Calculated properties

Lu2O3 (Ia-3), Ce on Lu's site, site 8a at 0 0 0 by r2SCAN with HSE06 band edges -> PL band width W(300 K) for hole capture by the 0 state 0.64 eV
ordered In0.125Al0.875N (Cm), N-on-Al antisite, 4b (0.34, 0.25, 0.18) by HSE06 (remark: further charges may be stable) -> PL band width W(300 K) for hole capture by the -1 state 0.70 eV
double perovskite Ba2ScSbO6, missing O atom by r2SCAN with HSE06 band edges (remark: further charges may be stable) -> luminescence band width at 300 K for capture of an electron by the defect with charge +1 0.69 eV
Sr2ZrO4 (Pbam), Tb-for-Sr substitution by r2SCAN with HSE06 band edges (remark: further charges may be stable) -> PL band width W(300 K) for hole capture by the 0 state 0.65 eV
BaP4Te2 (Pnma), C-for-P substitution, 8d site (0.07, 0.01, 0.46) by r2SCAN+rVV10 with HSE06 band edges -> luminescence band width at 300 K for capture of an electron by the defect with charge 0 0.32 eV
γ-Y2Si2O7, C-for-O substitution, Wyckoff site 2a, x = 0, y = 0, z = 0 by r2SCAN with HSE06 band edges (remark: further charges may be stable) -> PL band width W(300 K) for hole capture by the -1 state 0.78 eV
Li2TaNbO6 (R3), H interstitial defect by HSE06 -> PL band width W(300 K) for hole capture by the 0 state 0.73 eV
NaBS2 (R-3c), S on B's site by r2SCAN with HSE06 band edges -> luminescence band width at 300 K for capture of an electron by the defect with charge 0 0.55 eV
CdMoTeO6 (P-42_1m), Te-on-Mo antisite by r2SCAN+rVV10 with HSE06 band edges -> PL band width W(300 K) for hole capture by the -2 state 0.45 eV
ZnAu2F8 (P21/c), Li on Zn's site by r2SCAN with HSE06 band edges (remark: further charges may be stable) -> luminescence band width at 300 K for capture of an electron by the defect with charge 0 0.53 eV
K3BAs2 (C2/c), H interstitial defect by r2SCAN+rVV10 with HSE06 band edges -> luminescence band width at 300 K for capture of an electron by the defect with charge 0 0.42 eV
yavapaiite-type BaGe(PO4)2 (C2/m), Cl-for-O substitution, 4i position, fractional coordinates 0.32, 0, 0.88 by r2SCAN with HSE06 band edges -> PL band width W(300 K) for hole capture by the -1 state 0.84 eV
Sb2S3 (C2/m), Mn-for-Sb substitution, 4i position, fractional coordinates 0.25, 0, 0.68 by r2SCAN+rVV10 with HSE06 band edges -> luminescence band width at 300 K for capture of an electron by the defect with charge 0 0.40 eV
GaSe2 (P1), Se vacancy, site 1a at 0.5 0.89 0.24 by r2SCAN+rVV10 with HSE06 band edges (remark: From another starting structure this defect rearranged the whole cell, so a lower form exists, its energies are upper limits, and its levels may be wrong) -> PL band width W(300 K) for hole capture by the -1 state 0.39 eV
antiperovskite Na3OCl, N-for-O substitution by r2SCAN with HSE06 band edges -> PL band width W(300 K) for hole capture by the -1 state 0.56 eV
La3ZnAlS7 (P63), In on Zn's site by r2SCAN with HSE06 band edges (remark: further charges may be stable) -> PL band width W(300 K) for hole capture by the 0 state 0.44 eV